Simulation summary

KAu2Bi (P4/nmm) by r2SCAN+rVV10 => formation energy per atom -0.20 eV per atom
tetragonal PaIr2B2C (I4/mmm) by r2SCAN meta-GGA => formation energy per atom -0.66 eV per atom
LiAs (P3221) by r2SCAN+D4 => formation energy per atom -0.49 eV per atom
monoclinic Pb2CoTaO6 (C2/m) by r2SCAN+U => formation energy per atom -1.93 eV per atom